Simulation summary

[r²SCAN+rVV10] NbSe2Cl2 (P-1): B/G = 1.73, longitudinal elastic wave velocity (vl) = 3.44 km/s, shear-wave speed cs = 1.96 km/s, average speed of sound = 2.18 km/s, Debye temp. = 226 K, minimum lattice thermal conductivity κ_min = 0.50 W/(m K)
[r²SCAN] orthorhombic Cu2 F8 Zr1 (I222, orthorhombic): B/G = 1.54, longitudinal elastic wave velocity (vl) = 4.02 km/s, shear-wave speed cs = 2.37 km/s, average speed of sound = 2.62 km/s, Debye temp. = 336 K, minimum lattice thermal conductivity κ_min = 0.90 W/(m K)
[r²SCAN] cubic Mo1 Rh7 (Fm-3m, cubic) (remark: metallic, and in good metals electrons carry most of the heat): B/G = 1.74, longitudinal elastic wave velocity (vl) = 6.45 km/s, shear-wave speed cs = 3.68 km/s, average speed of sound = 4.09 km/s, Debye temp. = 506 K, minimum lattice thermal conductivity κ_min = 1.3 W/(m K)
[r²SCAN+rVV10] ScPSe2S2 (P-1): B/G = 1.44, longitudinal elastic wave velocity (vl) = 3.39 km/s, shear-wave speed cs = 2.04 km/s, average speed of sound = 2.25 km/s, Debye temp. = 233 K, minimum lattice thermal conductivity κ_min = 0.50 W/(m K)
[r²SCAN] cubic K2 O6 Tc1 U1 (Fm-3m, cubic): B/G = 1.94, longitudinal elastic wave velocity (vl) = 6.72 km/s, shear-wave speed cs = 3.72 km/s, average speed of sound = 4.14 km/s, Debye temp. = 515 K, minimum lattice thermal conductivity κ_min = 1.4 W/(m K)
[r²SCAN] La4ScIn5 (P4/mmm) (remark: metallic, and in good metals electrons carry most of the heat): B/G = 2.18, longitudinal elastic wave velocity (vl) = 3.60 km/s, shear-wave speed cs = 1.92 km/s, average speed of sound = 2.14 km/s, Debye temp. = 207 K, minimum lattice thermal conductivity κ_min = 0.44 W/(m K)
[r²SCAN] Nb2PdCu (P4/mmm) (remark: metallic, and in good metals electrons carry most of the heat): B/G = 3.47, longitudinal elastic wave velocity (vl) = 5.22 km/s, shear-wave speed cs = 2.38 km/s, average speed of sound = 2.69 km/s, Debye temp. = 321 K, minimum lattice thermal conductivity κ_min = 0.90 W/(m K)
[r²SCAN+U] rhombohedral Fe1 Mg2 Nb1 O6 (R3, rhombohedral): B/G = 2.04, longitudinal elastic wave velocity (vl) = 7.85 km/s, shear-wave speed cs = 4.27 km/s, average speed of sound = 4.77 km/s, Debye temp. = 646 K, minimum lattice thermal conductivity κ_min = 1.9 W/(m K)
[r²SCAN] tetragonal Ga1 Mg6 Zn1 (I4/mmm, tetragonal) (remark: metallic, and in good metals electrons carry most of the heat): B/G = 2.72, longitudinal elastic wave velocity (vl) = 4.82 km/s, shear-wave speed cs = 2.40 km/s, average speed of sound = 2.69 km/s, Debye temp. = 294 K, minimum lattice thermal conductivity κ_min = 0.72 W/(m K)
[r²SCAN+rVV10] monoclinic Ge1 K4 P4 S12 (C2/c, monoclinic): B/G = 1.87, longitudinal elastic wave velocity (vl) = 3.45 km/s, shear-wave speed cs = 1.93 km/s, average speed of sound = 2.15 km/s, Debye temp. = 218 K, minimum lattice thermal conductivity κ_min = 0.47 W/(m K)
[r²SCAN] orthorhombic Ca1 Pd1 Si2 (Cmcm, orthorhombic) (remark: metallic, and in good metals electrons carry most of the heat): B/G = 2.32, longitudinal elastic wave velocity (vl) = 5.76 km/s, shear-wave speed cs = 3.02 km/s, average speed of sound = 3.37 km/s, Debye temp. = 379 K, minimum lattice thermal conductivity κ_min = 0.94 W/(m K)
[r²SCAN+rVV10] BiIn3Te6 (P21/m): B/G = 2.30, longitudinal elastic wave velocity (vl) = 2.44 km/s, shear-wave speed cs = 1.28 km/s, average speed of sound = 1.43 km/s, Debye temp. = 133 K, minimum lattice thermal conductivity κ_min = 0.27 W/(m K)